Q: What does rSCAN give for half-Heusler MgCuSb (space group F4̄3m, no. 216)?
A: The formation energy is -0.33 eV atom⁻¹.

Task: estimate the OFR2 result for the tantalum gold silicide Ta₂AuSi (space group P4/mmm, no. 123).
Answer: formation energy -0.16 eV atom⁻¹